| crystal | space group | case | theory | remark | result |
|---|---|---|---|---|---|
| Ga3Al2P2Sb3 | No. 8 | - | r2SCAN | - | hole mass (harmonic mean over directions) 0.251 m_e |
| Mg3ScNi4 | P4/mmm | (110) surface, 8.7 Å film | MACE-MPA-0 (machine-learned potential) | - | surface energy 1.17 J/m² |
| Ag5Cu | Amm2 | (010) surface, 8.4 Å film | vdW-DF2 | doubtful: it includes the strain energy of another functional's geometry | surface energy 0.61 J/m² |
| Ti3C2Si | P63/mmc | Zn substituting for Ti (6-fold site), 1 in 24 | r2SCAN+D3(BJ)-ATM | - | density of states within about 0.4 eV of the Fermi level 0.280 states/eV per atom |
| (0001) CaMg3Cu3 surface | No. 176 | t_film = 10.6 Å | HSE03 | - | density of states within about 0.2 eV of the Fermi level 0.389 states/eV per atom |
| NaAg2Cl3 | No. 139 | - | HISS | - | calculated band gap 3.62 eV |
| ZrNi4Ag | F-43m | Cu substituting for Ag, 1 in 4 | r2SCAN | - | lattice constant a 6.750 Å; mean distance from the doped site to its 16 nearest neighbours 2.804 Å; change in volume per atom -1.212 % |
| Hf2SnGeO8 | No. 35 | point defect Ti_Sn, 1/4 substitution | r2SCAN | - | lattice constant a 6.643 Å; lattice constant b 6.652 Å; lattice constant c 6.249 Å; mean distance from the doped site to its 6 nearest neighbours 1.984 Å; change in volume per atom -0.912 % |